First-principles data

* MgCuPI (Pmm2), neutral Cu-on-P antisite, 32-atom cell: DFT-PBEsol electronic density of states near the Fermi level (within about 0.4 eV) 0.377 states/eV per atom
* TiNbSi2As2 (No. 99), Mn-for-Ti substitution, sublattice concentration 1/4: DFT-r2SCAN electronic density of states near the Fermi level (within about 0.4 eV) 0.306 states/eV per atom, spin polarization near E_F 5.96 %, total magnetization of the cell 2.23 μ_B, maximum local spin moment 2.907 μ_B
* AgGaTe2 (Pmn21): DFT-r2SCAN electronic density of states near the Fermi level (within about 0.4 eV) 0.100 states/eV per atom
* HfNb2V3N6 (No. 156): DFT-HSE06 electronic density of states near the Fermi level (within about 0.4 eV) 0.216 states/eV per atom